1. initially clean Cu(111) with 9.1 O atoms added per nm², recoil ejection of O from the surface, kick along the outward normal to the O atom, which has 3 O-Cu bonds to the surface and is outermost, 0.66 nm² cell at 0 K: r2SCAN mean length of its O-Cu bonds to the surface (before the kick) 1.83 Å, Bader charge of the kicked O (before the kick) -0.99 e, mean Bader charge of the Cu bonded to it (before the kick) 0.62 e